First-principles data

ωB97M-V//r2SCAN+rVV10 predicts that the reaction SiH4(g) + Cl* → H* + SiH3Cl(g) (exchange with a surface group; the two bonds swap partners) at a surface Si atom on Cl-covered Si(001)-2×1, with one Ge atom just under the site (2.36 nm² cell) (remark: not checked against measurements) has an E_a from the adsorbed state of 1.67 eV, an E_TS relative to separated reactants of 1.52 eV and a ΔE‡_rev (adsorbed products) of 1.60 eV.